DFT results

GGA-PBEsol gives the neutral Mg_La defect in SrMgLaIn (space group F4̄3m, #216) (32-atom supercell) a near-Fermi-level density of states (DOS, window half-width ≈ 0.4 eV) of 0.721 states/eV per atom.

r2SCAN+D3(BJ) gives the neutral Teᵢ defect in Ti₂SbTe₂ (space group R3̄m, #166) (35-atom cell, chemical potentials of the pure elements) a formation energy of 2.0 eV.

GGA-PBEsol predicts that LiTa₃O₈ (space group P2₁/c, #14) has a K_0 of 115 GPa.

GGA-PBEsol gives CoAgAl2 (space group P-3m1) a K_0 of 132 GPa.

r²SCAN predicts that a (001) film of MgZrSn (about 8 Å thick (on the ordered crystal's own axes)) has a workfunction of 4.2 eV.

PET-OMat-S (machine-learned potential) gives a neutral Sc vacancy in rock-salt ScP (space group Fm-3m) (32-atom cell, P-rich) a formation energy of 3.1 eV.

optB88-vdW gives the (0001) Co₂Sn₃ surface (space group P6₃/mmc, #194) (18.9 Å thick film) a workfunction of 4.2 eV.

HSE06 predicts that the neutral Va_Cr defect (14-fold site) in Cr₈Rh (space group I4/mmm, #139) (27-atom supercell) has a near-Fermi-level density of states (DOS, window half-width ≈ 0.4 eV) of 0.601 states/eV per atom.